Simulation summary

2H-molybdenum disulphide [P6$_{3}$/mmc, no. 194], H at an interstitial site complexed with a C atom occupying a S lattice site, 2H polytype, at the measured lattice, charge -1, atom: S with 3 Mo at 2.40 Å and 1 C at 2.75 Å, 2.8 Å from the defect by r2SCAN ΔSCF (remark: such values missed their lab check, which had only other elements) -> core-level S 2p binding-energy shift (relative to the perfect crystal) -0.53 eV, initial-state part of the S 2p shift (relative to the perfect crystal) -0.54 eV, final-state (screening) part of the S 2p shift (relative to the perfect crystal) 0.01 eV
Ir (iridium) [Fm-3m, no. 225], B atoms dispersed at random in the lattice interstices, 5.8 defects per 100 lattice sites by LDA on PBEsol geometries -> density of states at the Fermi level 0.92 states/(eV atom)
an isolated pair of neutral Ar and W atoms, lowest electronic state found, positive if the W end is positive by scalar-relativistic r2SCAN -> dipole moment (1.3 Å apart) 0.27 D, dipole moment (1.4 Å apart) 0.01 D, dipole moment (1.5 Å apart) -0.32 D, dipole moment (1.6 Å apart) -0.69 D, dipole moment (1.8 Å apart) -1.41 D, dipole moment (2 Å apart) -2.14 D
surface reaction Ru(CO)$_{4}$_ads → Ru(CO)$_{3}$_ads + CO_ads on RuAl(100), Al termination by rev-vdW-DF2 (remark: it probably has a faster way to split) -> Ru-C distance in the transition state (breaking bond) 2.36 Å, magnitude of the transition state's imaginary frequency (rigid slab) 94 cm-1, net Bader charge on the adsorbate in the transition state -1.88 e, zero-point correction to the forward barrier -0.01 eV
bare AlN(10-10), band of the rock of CH3 bonded to N (the 4th highest in wavenumber of 4 such; one mode per cell) at the reacting site after the step SiMe3(NMe2) → SiMe3* + NMe2*, supercell cross-section 0.9 nm² by r2SCAN+rVV10 (remark: not checked against measurements; the product may have lower forms) -> infrared intensity (per cell, field normal to the surface) 0.0 km/mol
solid phase of Ho(C$_{5}$H$_{5}$)$_{3}$, molecules joined by long bonds, space group P21/c, 8 formula units per primitive cell by rev-vdW-DF2 -> mean Ho-C bond length 2.704 Å, shortest intermolecular C-H contact 2.43 Å, shortest intermolecular H-H contact 2.05 Å, shortest intermolecular C-C contact 3.22 Å, shortest intermolecular Ho-C contact 2.90 Å
Al [Fm-3m], cleavage through a sheet of interstitial H in the (111) plane, 1.61 H per nm² or 1 per 9 primitive cells of the plane, neutral cell, cut between atomic planes 2.30 Å apart by r2SCAN+rVV10 on r2SCAN geometries (remark: not checked against measurements) -> change in the rigid work of separation per H atom (from the pure crystal's) -0.50 eV, peak traction (in rigid separation, estimated at r2SCAN's peak opening) 13.0 GPa, relative change in the peak traction (from the pure crystal's, estimated at r2SCAN's peak opening) -7.6 %
fluorinated monoclinic HfO2(-111), with 18.3 F per nm², one impact of a neutral 15 eV Ar atom, incident along the normal, aimed at a point 0.1 Å from the highest Hf atom, on a line that passes 0.54 Å from F 1.8 Å above the top and 0.10 Å from Hf at the top, slab at 0 K by r2SCAN+rVV10 on r2SCAN geometries (remark: not checked against measurements; one trajectory, not a mean) -> lasting energy change (of the relaxed slab and whatever left it, at rest, over the untouched slab and the free projectile) 1.25 eV
Ge interstitial in carbon-doped oxide (SiCOH) with CH3:Si = 2:3, +1 charge state, Fermi level at the middle of the gap, averaged over supercells using the most stable site in each by HSE06 on r2SCAN geometries (remark: not checked against measurements; the glass is a bond-switching model) -> solution energy (against a free Ge atom) -0.63 eV
RuCpEt(CO)2 adsorbed on amorphous Si3N4 with 4.3 NH2 and 4.3 NH per nm², intact molecule, surface coverage 0.86 nm^-2 by rev-vdW-DF2//r2SCAN+rVV10 (remark: not checked against measurements; one small patch, and a learned potential made the glass; the surface is metastable, as it has a lower form; at best metastable, as a reacted form is lower in r2SCAN+rVV10) -> adsorption energy (negative if bound) -0.71 eV
sapphire (aluminum oxide), N atom occupying an O lattice site complexed with a C atom occupying an O lattice site, C1-symmetric defect with net charge +3 by RPBE at r2SCAN's lattice -> bond length C-N (at the defect) 1.297 Å
amorphous In-Ga-Zn-O (In:Ga:Zn = 1:1:2), O atom (bonded to 1 In, 1 Ga and 1 Zn; 2.69 Å from the defect) at interstitial H (charge +1; as a hydroxyl; nearest metals Zn at 2.3 Å, Zn at 2.5 Å, Ga at 2.5 Å, In at 2.9 Å and Ga at 3.0 Å) by HSE06 on r2SCAN geometries (remark: such values missed their lab check; a learned potential made the glass; the sign means little, as η is near 1) -> quadrupole coupling C_Q of ¹⁷O -4.47 MHz
reaction Ru(PF3)* → Ru* + PF3* on Ru/Si-terminated CsCl-type RuSi(110) by RPBE//rev-vdW-DF2 (remark: the saddle has no imaginary mode on a rigid slab; the surface itself rearranges; an earlier saddle may be higher) -> activation barrier from the adsorbed reactant 1.32 eV
amorphous In-Ga-O with In:Ga = 3:1, Ga atom (with a share of the trapped electrons; neighbours O at 1.84, 1.87 and 1.89 Å; nearest metal In at 2.83 Å; 1.77 Å from the defect) at an O vacancy (charge 0; the missing O was bonded to 2 In and 2 Ga; nearest metals Ga at 1.8 Å, In at 1.9 Å, Ga at 2.2 Å, In at 2.7 Å and Ga at 3.3 Å) by r2SCAN (remark: such values missed their lab check; a learned potential made the glass; it may ionize in a larger cell) -> quadrupole coupling C_Q of ⁷¹Ga -10.5 MHz, field-gradient asymmetry η 0.77
aniline adsorbed on a free monolayer of WSe2, intact molecule, surface coverage 0.66 nm^-2 by r2SCAN+rVV10 -> net Bader charge on the adsorbate 0.03 e, vacuum level shift on adsorption 0.06 eV
reaction Al(N(CH3)2)2(EtCp)* → Al(N(CH3)2)(EtCp)* + N(CH3)2* on Al/Co-terminated CoAl(110) by rev-vdW-DF2 (remark: this method puts whole depositions too far uphill) -> reaction energy (each species adsorbed separately) 0.01 eV
amorphous In-Ga-Zn-O (In:Ga:Zn = 3:1:2), Ga atom (bonded to 5 O; 3.18 Å from the defect) at an O vacancy holding one H (charge +1; as H on metal; the missing O was bonded to 2 In and 1 Ga; nearest metals In at 2.0 Å, In at 2.4 Å, Ga at 2.4 Å, Ga at 3.2 Å and Zn at 3.5 Å) by HSE06 on r2SCAN geometries (remark: such values missed their lab check; a learned potential made the glass) -> quadrupole coupling C_Q of ⁷¹Ga -19.4 MHz
aqueous half-reaction [CuO(H2O)4]⁺ + H2O + H⁺ + e⁻ ⇌ [Cu(OH)(H2O)5]⁺ by r2SCAN-D4/SMD//B3LYP-D4 with no outer waters (remark: the same calculation in ωB97M-V/SMD missed its lab check; the method's mean absolute error on like measurements is 0.26 V) -> standard reduction potential vs SHE 2.21 V
an N vacancy near the interface of Si3N4 on the polar faces of GaN, 1.4 Å into the GaN from interface 1, the Ga face, (0001), of GaN against Si3N4, total charge +2, reaction: H in the N vacancy → the vacancy + H on a nearby anion by HSE06 + transition-state theory with a kT/h prefactor (remark: one path at one site in one model; not checked against measurements) -> log10 of the zero-point-corrected forward rate per second (at 125 °C) -17.0, log10 of the zero-point-corrected forward rate per second (at 400 °C) -4.5, log10 of the zero-point-corrected reverse rate per second (at 125 °C) -3.8, log10 of the zero-point-corrected reverse rate per second (at 400 °C) 3.3
gas-phase dissociative electron attachment e⁻ + guan → (CH3)2CHNCNCH(CH3)2 + NMe2⁻, parent molecule: the neutral radical of the N,N'-diisopropyl-2-dimethylamidoguanidinato ligand by r2SCAN-D4//ωB97X-D3(BJ) (remark: not checked against measurements) -> thermochemical threshold energy at 0 K 0.26 eV
gaseous SnF(NH2)3⁻, doublet, anion of: triamidofluorotin by ωB97X-D3(BJ) -> Sn-F distance 2.082 Å, shortest Sn-N distance (center to ligand) 2.073 Å, longest Sn-N distance (center to ligand) 2.169 Å, smallest F-Sn-N angle 90 degrees, largest F-Sn-N angle 173 degrees, smallest N-Sn-N angle 92 degrees
2×1-reconstructed Si(100) with each dimer atom terminated by one H, reaction Si-H* + Si(nPr)Cl3 → Si-Si(nPr)Cl2* + HCl (ligand exchange on a hydrogen-ended surface), periodic surface cell, 1.18 nm² by transition-state theory on r2SCAN+rVV10 (remark: not checked against measurements; another reaction may be faster) -> log10 of the rate constant of crossing the barrier in s⁻¹ (from the adsorbed state, 300 °C) -3.3, log10 of the rate constant of crossing the barrier in s⁻¹ (from the adsorbed state, 400 °C) -1.0
gas-phase ion-pair formation e⁻ + InCl2(NMe3) → InCl2⁻ + NMe3⁺ + e⁻ by B2GP-PLYP-D3(BJ)//ωB97X-D3(BJ) (remark: not checked against measurements) -> thermochemical threshold energy at 0 K 5.56 eV
gaseous ReCl2⁻, quintet, anion of: rhenium dichloride by ωB97X-D3(BJ) -> Re-Cl distance (center to ligand) 2.327 Å, Cl-Re-Cl angle 180 degrees